ZnCd2Mg3Te6 in P-4m2, no. 115, neutral missing Cd atom, 48-atom cell, from the pure elements by PBEsol (remark: doubtful) => formation enthalpy 2.73 eV
TlLaI, Sr substitutional on La in a sheet, 1 in 8 by HISS (remark: doubtful) => work function 4.49 eV
Au8Pt4Ca in C2/m, no. 12 by MGGAC => density of electronic states g(E) within roughly 0.4 eV on either side of the Fermi level 0.397 states/eV per atom
Co6LiGe6 in P-31m, no. 162, Al substitutional on Ge (site 3 of 3), 1 in 18 by PBEsol => density of electronic states g(E) within roughly 0.4 eV on either side of the Fermi level 0.810 states/eV per atom
KO2Cl in Cmcm, no. 63 by r2SCAN0 => theoretical widest band gap in the vicinity of the Fermi level 5.217 eV, theoretical ε(lowest unoccupied) − ε(highest occupied) 5.217 eV
Ga2CuAuO4 in P-6m2, no. 187, Pt substitutional on Cu, 1 in 4 by r²SCAN => lattice parameter a 2.975 Å, cell length c 12.01 Å, average nearest-neighbor distance at the 2-coordinate dopant site 1.992 Å, relative variation of the volume per atom 0.435 %
TiPdNi2Ge2 in P4mm, As substituting for Ge (next to 4 Ni, 4 Pd and 1 Ti), 1 in 8 by HSE06 => density of electronic states g(E) within roughly 0.4 eV on either side of the Fermi level 0.322 states/eV per atom, spin polarization near the Fermi level 1.19 %, net magnetic moment of the simulation cell (spin only) 7.412 Bohr magnetons, maximum local spin moment 0.863 Bohr magnetons
SrScPd2Al in I-4m2, (100) surface, 6.4 Å film by PBEsol => density of electronic states g(E) within roughly 0.2 eV on either side of the Fermi level 0.754 states/eV per atom
CuSrBaGe in R3m, no. 160 by optB88-vdW (remark: doubtful: it includes the strain energy of another functional's geometry) => formation energy from the elements -0.36 eV/atom
ordered Na0.75Li0.25TiIrSn in P-43m, no. 215 by MACE-MPA-0 (machine-learned potential) => formation energy from the elements -0.35 eV/atom
SnGe2Se2Te (110) in Cmc2_1, no. 36, 5.7 Å film by TPSS => electron affinity 3.47 eV
Hf3ZrS8, Se substituting for S (next to 2 Hf and 1 Zr) in a sheet, 1 in 24 by TPSS => ionisation energy 6.44 eV
WTi2CaO8 in C2/m, no. 12 by r²SCAN (remark: doubtful) => electron effective mass 1.33 m₀
MoP (110) in I4_1md, no. 109, 7.9 Å film by PBEsol => work function 4.48 eV
ordered Ba0.5Sr0.5GaAl in P4mm, no. 99, neutral missing Ga atom (site 1 of 2), 24-atom cell by PBEsol => density of electronic states g(E) within roughly 0.4 eV on either side of the Fermi level 0.488 states/eV per atom
Zn4CdMgS6 in Cm, no. 8 by PBEsol => polycrystalline longitudinal sound velocity 5.205 km s⁻¹, speed of sound (shear waves, polycrystal) 2.597 km s⁻¹, Debye temperature from elastic constants 316.4 K
ZnGePAs in Cc, (010) surface, 3.9 Å film by r2SCAN+D3(BJ) => ionisation energy 5.68 eV
SrCa3Ag8Al8 in I4mm by PBEsol => density of electronic states g(E) within roughly 0.4 eV on either side of the Fermi level 0.497 states/eV per atom, mixing energy relative to SrAg2Al2 and CaAg2Al2 in the P4/nmm structure 0.648 meV atom⁻¹
thortveitite-type In2Si2O7, Mn substitutional on In, 1 in 6 by HSE06 => lattice parameter a 6.642 Å, b 8.544 Å, cell length c 4.704 Å, average nearest-neighbor distance at the 6-coordinate dopant site 2.055 Å, relative variation of the volume per atom -1.748 %
Pd9MnSc2 in P4/mmm, no. 123, neutral O in an interstitial position, 24-atom cell by r²SCAN => density of electronic states g(E) within roughly 0.4 eV on either side of the Fermi level 0.614 states/eV per atom, spin polarization near the Fermi level -4.15 %, net magnetic moment of the simulation cell (spin only) 9.536 Bohr magnetons, maximum local spin moment 4.302 Bohr magnetons
Ti6C2N (001) in P4_2/mnm, no. 136, 9.2 Å film by HSE12s => work function 3.20 eV
NbTa2V3C6 in P4mm, no. 99, neutral missing Ta atom (site 2 of 2), 48-atom cell by r²SCAN => density of electronic states g(E) within roughly 0.4 eV on either side of the Fermi level 0.451 states/eV per atom
spinel In2MgSe4, neutral In-on-Mg antisite, 28-atom cell, from the pure elements by PET-MAD-S 1.6+D3(BJ) (machine-learned potential) => formation enthalpy 1.74 eV
SnPdZr (11-20) in P6_3/mmc, no. 194, 9.3 Å film by BEEF-vdW (remark: doubtful: it includes the strain energy of another functional's geometry) => surface energy per unit area 1.31 J/m²